ScV3O6 in R3, no. 146
functional: MACE-MPA-0 (machine-learned potential)
V/N: 11.0 Å3/atom

BaHSBr in P63mc, no. 186, using the BaHSI cell parameters
functional: DD-r2SCANH
calculated E_gap: 6.50 eV

Cd6Te5Se in P31m
functional: optB88-vdW
remark: doubtful: it includes the strain energy of another functional's geometry
formation enthalpy: -0.43 eV/atom

In5GaN6 in P2/m
functional: BLYP
calculated E_gap: 0.00 eV

Mo2IrCu in Fmmm, no. 69
functional: TM
density of electronic states g(E) within roughly 0.4 eV on either side of the Fermi level: 0.967 states/eV per atom

Cu4ZrS4 in I-42m, no. 121, +0.8% isotropic strain within the (110) plane
functional: DFT-PBEsol
total energy per atom referenced to zero strain: 1.096 meV/atom
average of the two in-plane principal stresses (tension taken as positive): 1.218 GPa

TaIrPdNi in I-4m2, no. 119
functional: optB86b-vdW
V/N: 14.3 Å3/atom

calcium fluoride (CaF2) in Pnma, no. 62
functional: DFT-r2SCAN
energy difference ΔE with respect to the fluorite structure: 34.69 meV/atom